{"formula": "TiSi2", "sg": "Fddd", "case": "Hf(Si) defect, a shortest, b intermediate, c longest", "xc": "GGA-PBEsol", "remark": "not checked against measurements", "formation energy relative to that of Hf's most stable site (extreme Ti-rich limit, where a native defect costs no energy) [eV]": 0.09, "formation energy relative to that of Hf's most stable site (extreme Si-rich limit, where a native defect costs no energy) [eV]": 5.38, "formation energy relative to that of Hf's most stable site (chemical potentials midway between their two extremes) [eV]": 2.74}
{"formula": "NiSi", "sg": "Pnma", "case": "Hf on Si's site", "xc": "r²SCAN", "remark": "not checked against measurements", "formation energy relative to that of Hf's most stable site (extreme Ni-rich limit, where a native defect costs no energy) [eV]": 0.00, "formation energy relative to that of Hf's most stable site (extreme Si-rich limit, where a native defect costs no energy) [eV]": 1.31, "formation energy relative to that of Hf's most stable site (chemical potentials midway between their two extremes) [eV]": 0.00}